First-principles data

According to PBEsol, monoclinic TiIrO4 [P2_1/c, monoclinic] has a theoretical bandgap energy of 0.00 eV.